DFT results

We ran rVV10 on a substitutional chromium impurity at the platinum site in Br2I2Pt (space group No. 12) (1 of 5 replaced) (remark: doubtful: the moment doesn't fit the electron count, so bands are partly filled on this k-mesh) and found that its net magnetic moment of the simulation cell (spin only) is 2.15 μB and its maximum site-projected spin moment is 2.707 μB.